Computed values

Au3Cu/Pt/Au(111), 200 °C; RPBE harmonic vibrations; C-O stretch of atop CO: 2067 cm⁻¹